DFT results

When Li2Ge3ON4 in Pca21 is calculated with r²SCAN+rVV10, the energy of formation is -0.8 eV per atom.
We ran r2SCAN on TlCdSb in P4/nmm, no. 129 and found that its energy of formation is -0.1 eV per atom.
Measurements on GeSe2 (phase not stated) find a formation enthalpy of -90 kJ/mol (298 K). We ran r²SCAN+D4 on cristobalite-like GeSe$_2$ in I$\bar{4}$2d, no. 122 and found that its energy of formation is -0.3 eV per atom.
When ZnBePt in P4/nmm, no. 129 is calculated with r2SCAN, the energy of formation is -0.5 eV per atom.
When Ac$_2$Br$_5$Cl in Amm2, no. 38 is calculated with r²SCAN+rVV10, the energy of formation is -2.4 eV per atom.
We ran r2SCAN on Al$_2$Li$_2$Si$_3$O$_{10}$ in P3$_1$21, no. 152 and found that its energy of formation is -3.0 eV per atom.
We ran r2SCAN on AgLuS2 in P-3m1 and found that its energy of formation is -1.5 eV per atom.
We ran r²SCAN+rVV10 on CdGaI3 in R-3 and found that its energy of formation is -0.5 eV per atom.
When WZr$_2$C$_2$P in R3m, no. 160 is calculated with r2SCAN, the energy of formation is -0.8 eV per atom.
As measured, GeO2 (P3121) has a formation enthalpy of -131.7 kcal/mol (quartz type). We ran r2SCAN on quartz-type GeO$_2$ and found that its energy of formation is -1.8 eV per atom.
When PbB2O3F2 in P3 is calculated with r2SCAN, the energy of formation is -2.5 eV per atom.
When PbBaF$_4$ in P4/mmm, no. 123 is calculated with HSE06, the energy of formation is -3.2 eV per atom.
When BaLiGe$_2$ in Pnma, no. 62 is calculated with r²SCAN+rVV10, the energy of formation is -0.6 eV per atom.
When In$_2$ZnTe$_4$ in I$\bar{4}$2m, no. 121 is calculated with r²SCAN+rVV10, the energy of formation is -0.5 eV per atom.
When Zr$_2$In$_2$PbO$_4$ in P$\bar{3}$m1, no. 164 is calculated with PBEsol, the energy of formation is -2.1 eV per atom.
We ran HSE06 on ZnCaPF in P4/nmm, no. 129 and found that its energy of formation is -2.0 eV per atom.
When LiYS2 in R-3m is calculated with r2SCAN, the energy of formation is -2.1 eV per atom.
When LiZr2N3 in C2/m is calculated with r2SCAN, the energy of formation is -1.7 eV per atom.
When LiBTe2 in I-42d is calculated with r²SCAN+rVV10, the energy of formation is -0.3 eV per atom.
When KP$_8$ in P1, no. 1 is calculated with r²SCAN+rVV10, the energy of formation is -0.2 eV per atom.
We ran r²SCAN+rVV10 on PtCs$_2$P$_2$ in Cmcm, no. 63 and found that its energy of formation is -0.7 eV per atom.
When OsTe$_2$ in Pa$\bar{3}$, no. 205 is calculated with r2SCAN, the energy of formation is -0.1 eV per atom.
When MoTiS$_5$ in Pmn2$_1$, no. 31 is calculated with rev-vdW-DF2, the energy of formation is -1.0 eV per atom.
When RaTeCl$_6$ in R$\bar{3}$m, no. 166 is calculated with r²SCAN+rVV10, the energy of formation is -1.6 eV per atom.